{"compound": "GeSSe", "system": "2D sheet, -2.4% in-plane uniaxial strain perpendicular to the shortest lattice vector", "method": "HSE06 hybrid DFT", "calculated minimum vertical band gap [eV]": 1.363}